DFT results

## 2H delafossite AgAlO2, (11-20) biaxial strain, ε = -1.2%
hybrid DFT (HSE06) results
computed E_g (direct): 4.167 eV
50th-percentile optical transition energy: 7.006 eV
E_strained − E_unstrained: 4.796 meV/atom
mean in-plane normal stress in the tension-positive convention: -5.553 GPa